- MnFeS2O8 (space group C2/m): DFT-HSE06 (remark: doubtful: it includes the strain energy of another functional's geometry) formation energy referenced to the Cmcm phases of MnSO4 and FeSO4 -0.348 meV per atom